Simulation summary

| Compound | Space group | System | Method | Result |
|---|---|---|---|---|
| NaLiS2 | P63/mmc | +3% biaxial strain in the (0001) plane | RPBE | total energy per atom referenced to zero strain 6.983 meV per atom; direction-averaged in-plane stress σip (positive for tension) 1.811 GPa |
| BiSb3S3Te3 | - | atomically thin sheet, +6% biaxial strain in its plane | DFT-PBE | total energy per atom referenced to zero strain 36.07 meV per atom; average in-plane stress σ2D (+ tensile, − compressive) 2.698 N/m |
| MoW2O9 | Cmmm | +1.5% uniaxial strain along [001] | DFT-PBE | total energy per atom referenced to zero strain 5.195 meV per atom; axial stress under uniaxial loading (tensile positive) 7.393 GPa |
| Mo2SeS3 | - | sheet, +1.6% uniaxial strain along a shortest lattice vector | PET-MAD-S 1.6+D3(BJ) (machine-learned potential) | total energy per atom referenced to zero strain 2.676 meV per atom; uniaxial stress (tension positive) 1.802 N/m |
| Ta3VO10 | Amm2 | +1.6% biaxial strain in the (001) plane | DFT-PBEsol | total energy per atom referenced to zero strain 4.413 meV per atom; direction-averaged in-plane stress σip (positive for tension) 2.686 GPa |
| YRu3Si2 | P6/mmm | -1% biaxial strain in the (0001) plane | DFT-PBEsol | total energy per atom referenced to zero strain 2.863 meV per atom; direction-averaged in-plane stress σip (positive for tension) -2.402 GPa |
| TaNbW2S8 | P1 | -3% biaxial strain in the (100) plane | r2SCAN+D3(BJ) | total energy per atom referenced to zero strain 32.22 meV per atom; direction-averaged in-plane stress σip (positive for tension) -9.372 GPa |
| InGa2AlSb4 | R3m | -2% uniaxial strain along [11-20] | DFT (LDA) | total energy per atom referenced to zero strain 2.925 meV per atom; axial stress under uniaxial loading (tensile positive) -1.631 GPa |
| BaTiO3 | Amm2 | +1.2% biaxial strain in the (100) plane | DFT-PBE | total energy per atom referenced to zero strain 1.153 meV per atom; direction-averaged in-plane stress σip (positive for tension) 1.220 GPa |
| R-Nb2O5 | C2/m | +1% biaxial strain in the (001) plane | SevenNet-0 (machine-learned potential) | total energy per atom referenced to zero strain 3.169 meV per atom; direction-averaged in-plane stress σip (positive for tension) 3.457 GPa |
| K3NbO8 | I-42m | -1% biaxial strain in the (110) plane | PET-OMAD-S (machine-learned potential) | total energy per atom referenced to zero strain 0.514 meV per atom; direction-averaged in-plane stress σip (positive for tension) -0.547 GPa |
| brookite (titanium(IV) oxide) | - | +3% biaxial strain in the (100) plane, other dimensions held | DFT-PBE | total energy per atom referenced to zero strain 22.06 meV per atom; direction-averaged in-plane stress σip (positive for tension) 9.477 GPa |
| KLaHf2O6 | I-42m | +3% uniaxial strain along [001] | r2SCAN+D3(BJ) | total energy per atom referenced to zero strain 10.37 meV per atom; axial stress under uniaxial loading (tensile positive) 7.836 GPa |
| In2GaAlAs4 | Pmm2 | +3.6% shear strain between [100] and [001] | DFT-PBE | total energy per atom referenced to zero strain 4.238 meV per atom; tangential stress 1.430 GPa |
| In2Ga2SSe3 | P3m1 | +3% biaxial strain in the (0001) plane | PBE+D3(BJ) | total energy per atom referenced to zero strain 12.12 meV per atom; direction-averaged in-plane stress σip (positive for tension) 2.381 GPa |
| Y3AlO6 | R3 | -3.6% uniaxial strain along [11-20] | DFT-PBEsol | total energy per atom referenced to zero strain 9.663 meV per atom; axial stress under uniaxial loading (tensile positive) -6.473 GPa |
| MoO3 | - | sheet, +1.5% biaxial strain in its plane | PET-OMAD-S (machine-learned potential) | total energy per atom referenced to zero strain 3.699 meV per atom; average in-plane stress σ2D (+ tensile, − compressive) 2.124 N/m |
| CuBiSeCl2 | Cmcm | +2.4% biaxial strain in the (001) plane, other dimensions held | PET-MAD-S 1.6+D3(BJ) (machine-learned potential) | total energy per atom referenced to zero strain 5.976 meV per atom; direction-averaged in-plane stress σip (positive for tension) 1.660 GPa |
| HfMo3N4 | C2/m | +3.6% uniaxial strain along [100], other dimensions held | MACE-MPA-0 (machine-learned potential) | total energy per atom referenced to zero strain 23.98 meV per atom; axial stress under uniaxial loading (tensile positive) 18.90 GPa |
| lithium indate | R-3m | +0.75% uniaxial strain along [0001] | DFT-PBEsol | total energy per atom referenced to zero strain 0.146 meV per atom; axial stress under uniaxial loading (tensile positive) 0.987 GPa |
| CoNiZnSn | P4mm | -2.4% biaxial strain in the (001) plane | PET-OMat-S (machine-learned potential) | total energy per atom referenced to zero strain 6.125 meV per atom; direction-averaged in-plane stress σip (positive for tension) -2.632 GPa |
| Co2PdPtCu4 | P4mm | +0.75% biaxial strain in the (001) plane | MACE-MPA-0 (machine-learned potential) | total energy per atom referenced to zero strain 0.680 meV per atom; direction-averaged in-plane stress σip (positive for tension) 1.110 GPa |
| hexagonal-diamond germanium | - | +1.5% biaxial strain in the (0001) plane, other dimensions held | Tersoff (force field) | total energy per atom referenced to zero strain 6.023 meV per atom; direction-averaged in-plane stress σip (positive for tension) 2.742 GPa |
| HfZrCN | R3m | -1% biaxial strain in the (0001) plane | DFT-PBE | total energy per atom referenced to zero strain 4.026 meV per atom; direction-averaged in-plane stress σip (positive for tension) -5.313 GPa |
| Mg2Cu | P6222 | +2% uniaxial strain along [1-100], other dimensions held | PET-MAD-S 1.6 (machine-learned potential) | total energy per atom referenced to zero strain 0.648 meV per atom; axial stress under uniaxial loading (tensile positive) 1.851 GPa |
| MoSe2 | - | sheet, +1.5% biaxial strain in its plane | PET-MAD-S 1.6 (machine-learned potential) | total energy per atom referenced to zero strain 5.049 meV per atom; average in-plane stress σ2D (+ tensile, − compressive) 1.625 N/m |
| SrSbSe2F | P4/nmm | +2.4% biaxial strain in the (001) plane | revPBE+D3(BJ) | total energy per atom referenced to zero strain 9.034 meV per atom; direction-averaged in-plane stress σip (positive for tension) 2.448 GPa |
| GeSi5N8 | Pm | -3% biaxial strain in the (001) plane | PET-OMAD-S+D3(BJ) (machine-learned potential) | total energy per atom referenced to zero strain 26.21 meV per atom; direction-averaged in-plane stress σip (positive for tension) -13.52 GPa |
| T-lanthanum copper oxide | I4/mmm | +3% biaxial strain in the (001) plane | DFT-PBE | total energy per atom referenced to zero strain 15.67 meV per atom; direction-averaged in-plane stress σip (positive for tension) 5.885 GPa |
| wurtzite beryllium monoxide | P63mc | -1% biaxial strain in the (0001) plane | DFT (LDA) | total energy per atom referenced to zero strain 2.399 meV per atom; direction-averaged in-plane stress σip (positive for tension) -5.909 GPa |
| MnP-type platinum monogermanide | Pnma | +1.6% biaxial strain in the (001) plane, other dimensions held | MACE-MPA-0 (machine-learned potential) | total energy per atom referenced to zero strain 8.197 meV per atom; direction-averaged in-plane stress σip (positive for tension) 4.655 GPa |
| rhombohedral silver bismuth diselenide | R-3m | -1.5% uniaxial strain along [0001] | DFT-PBE | total energy per atom referenced to zero strain 0.721 meV per atom; axial stress under uniaxial loading (tensile positive) -0.597 GPa |